Calculations on Ca3Zr3Sn2C2 [P-4m2] with PET-MAD-S 1.6 (machine-learned potential) (remark: without LO-TO splitting) yield a highest optical phonon frequency at Γ of 602 1/cm. With HSE06@PBE, we obtain for a 2D form of HfSSe (+1.6% uniaxial strain along a shortest lattice vector) a calculated direct gap E_g,dir of 2.449 eV.